| Compound | System | Method | Remark | Minimum eigenvalue of ΔP$_{ij}$ = P$_{ij}$(saddle) − ⟨P$_{ij}$(ground state)⟩, averaged over orientations, P being the elastic dipole tensor (positive for expansion) [eV] | Intermediate principal component of the activation elastic dipole, saddle point minus orientation-averaged ground state (positive if it expands the crystal) [eV] | Largest principal value of the saddle-point elastic dipole tensor relative to the orientationally averaged ground-state dipole tensor (positive for lattice expansion) [eV] |
|---|---|---|---|---|---|---|
| monoclinic hafnium oxide | Sn$_{\mathrm{i}}$ diffusion, path: the lowest for long-range travel along one line, charge 0 | PBEsol | not checked against measurements | 2.5 | 12.8 | 20.9 |